With DFT (r2SCAN), we obtain for rhombohedral BaRh2In in R-3m, #166 a density of states within about 0.4 eV of the Fermi level of 0.673 states/eV per atom.

Calculations on orthorhombic PtZn7Ag in Fmm2, #42 with HISS yield a density of states within about 0.4 eV of the Fermi level of 0.203 states/eV per atom and an energy of mixing from PtZn8 and PtAg8 in the I4/mmm structure of -25.94 meV/atom.

Calculations on TiNbNi2 in Imma with TM yield a density of states within about 0.4 eV of the Fermi level of 0.761 states/eV per atom.

Calculations on orthorhombic Ni3Pt3Al2 in Fmmm, #69 with optB88-vdW yield a density of states within about 0.4 eV of the Fermi level of 0.814 states/eV per atom, a spin polarisation near the Fermi level of -18.72 % and a largest spin moment on one atom of 0.358 μB.

Calculations on a copper dopant on an iridium site in orthorhombic iridium monoboride (IrB) in Cmcm, #63 (site fraction 1/16) with DFT (LDA) yield a density of states within about 0.4 eV of the Fermi level of 0.223 states/eV per atom.

Calculations on a neutral selenium self-interstitial in rhombohedral Y8P3Se4S in R-3m, #166 (calculated in a cell of 32 atoms) with hybrid DFT (HSE06) yield a density of states within about 0.4 eV of the Fermi level of 0.275 states/eV per atom.

With HSE12s+SOC, we obtain for Mg2Pd3AuZn10 in Cm a density of states within about 0.4 eV of the Fermi level of 0.249 states/eV per atom.

Calculations on a gallium dopant on an aluminum site in tetragonal ZrIn2Al in I4/mmm, #139 (site fraction 1/9) with hybrid DFT (HSE06) yield a density of states within about 0.4 eV of the Fermi level of 0.269 states/eV per atom.

With DFT (r2SCAN), we obtain for a neutral Pt vacancy (site 3 of 3) in La2Pt4AlSi3 in C222 (30-atom cell) a density of states within about 0.4 eV of the Fermi level of 0.521 states/eV per atom.

Calculations on a neutral N vacancy in Ti6N in P-31m (28-atom cell) with hybrid DFT (HSE06) yield a density of states within about 0.4 eV of the Fermi level of 0.488 states/eV per atom.

With DFT (PBEsol), we obtain for tetragonal Pd6Pt2Zn3Cd in I4mm, #107 a density of states within about 0.4 eV of the Fermi level of 0.696 states/eV per atom, a shear modulus (Hill average) of 64.09 GPa, a Young's modulus (Hill average) of 172.4 GPa, a Poisson's ratio (Hill average) of 0.345, a longitudinal speed of sound in a polycrystal of 4.602 km/s and a transverse speed of sound in a polycrystal of 2.241 km/s.

Calculations on Li substituting for Cu in TiPt2Cu in P4/mmm (1 in 8) with optPBE-vdW yield a density of states within about 0.4 eV of the Fermi level of 0.499 states/eV per atom.

With HSEsol, we obtain for a neutral carbon self-interstitial in tetragonal Ti2NbCN2 in I4/mmm, #139 (calculated in a cell of 30 atoms) a density of states within about 0.4 eV of the Fermi level of 0.269 states/eV per atom.

With rVV10, we obtain for a germanium dopant on an antimony site (next to 3 Ag) in hexagonal Ba2AgAuSb2 in P-6m2, #187 (site fraction 1/8) a density of states within about 0.4 eV of the Fermi level of 0.259 states/eV per atom.

Calculations on a bismuth dopant on a germanium site (site 1 of 2) in hexagonal Pd2Ge in P-62m, #189 (16.7% Bi doping) with MVS yield a density of states within about 0.4 eV of the Fermi level of 0.205 states/eV per atom.

With hybrid DFT (HSE06), we obtain for Ti substituting for Y in LaYRu2Si2 in P4mm (1 in 4) a density of states within about 0.4 eV of the Fermi level of 0.432 states/eV per atom.

With MS0, we obtain for a phosphorus dopant on a nitrogen site (next to 3 Hf and 3 V) in trigonal HfV3Ga2N2 in P3m1, #156 (site fraction 1/8) a density of states within about 0.4 eV of the Fermi level of 0.565 states/eV per atom.

Calculations on cubic RuZn6 in Fm-3m, #225 with hybrid DFT (HSE06) yield a density of states within about 0.4 eV of the Fermi level of 0.296 states/eV per atom.

Calculations on orthorhombic Hf5Co2Pt in Fmmm, #69 with r2SCAN+rVV10 yield a density of states within about 0.4 eV of the Fermi level of 0.977 states/eV per atom.

Calculations on triclinic ordered Sn0.4Ge0.2Si0.4 in P-1, #2 with optB88-vdW yield a density of states within about 0.4 eV of the Fermi level of 0.091 states/eV per atom.

With DFT (PBEsol), we obtain for trigonal YScSb2 in P-3m1, #164 (remark: doubtful) a density of states within about 0.4 eV of the Fermi level of 0.246 states/eV per atom.

With hybrid DFT (HSE06), we obtain for a neutral silicon-on-gold antisite defect in monoclinic AuCuSi2 in P2/m, #10 (calculated in a cell of 32 atoms) a density of states within about 0.4 eV of the Fermi level of 0.185 states/eV per atom.

With DFT (r2SCAN), we obtain for a molybdenum dopant on a tantalum site in tetragonal MgTa2Pd9 in P4/mmm, #123 (site fraction 1/8) a density of states within about 0.4 eV of the Fermi level of 0.249 states/eV per atom, a spin polarisation near the Fermi level of 30.87 % and a largest spin moment on one atom of 1.735 μB.

Calculations on hexagonal Zr2V3Ru in P6_3/mmc, #194 with DFT (r2SCAN) yield a density of states within about 0.4 eV of the Fermi level of 0.958 states/eV per atom.

With HSE12, we obtain for neutral boron in an interstitial position in trigonal Y3GeTe2 in P-3m1, #164 (calculated in a cell of 24 atoms) a density of states within about 0.4 eV of the Fermi level of 0.295 states/eV per atom.

With DFT (PBEsol), we obtain for a manganese dopant on a nickel site in tetragonal PdNiGe in P4/nmm, #129 (site fraction 1/8) a density of states within about 0.4 eV of the Fermi level of 0.327 states/eV per atom, a spin polarisation near the Fermi level of -39.84 %, a net spin moment of the cell of 2.392 μB and a largest spin moment on one atom of 2.288 μB.

Calculations on Al substituting for Ge in La2Rh3Ge in P63/mmc (1 in 6) with HSEsol yield a density of states within about 0.4 eV of the Fermi level of 0.469 states/eV per atom.

Calculations on a neutral silver monovacancy (site 4 of 4) in triclinic Ag4Al3 in P1, #1 (calculated in a cell of 28 atoms) with DFT (LDA) yield a density of states within about 0.4 eV of the Fermi level of 0.317 states/eV per atom.

With DFT (PBEsol), we obtain for a lithium dopant on a gallium site (site 2 of 3) in orthorhombic Ba2Pt3PdGa4 in C222, #21 (site fraction 1/12) a density of states within about 0.4 eV of the Fermi level of 0.517 states/eV per atom.

Calculations on rhombohedral TiNbC in R3m, #160 with hybrid DFT (HSE06) yield a density of states within about 0.4 eV of the Fermi level of 0.498 states/eV per atom.

Calculations on a neutral copper self-interstitial in hexagonal BaCuAs in P6_3/mmc, #194 (calculated in a cell of 24 atoms) with DFT (PBEsol) yield a density of states within about 0.4 eV of the Fermi level of 0.294 states/eV per atom.

Calculations on orthorhombic UFeSi in Pnma, #62 with PBEsol+SOC yield a density of states within about 0.4 eV of the Fermi level of 1.560 states/eV per atom.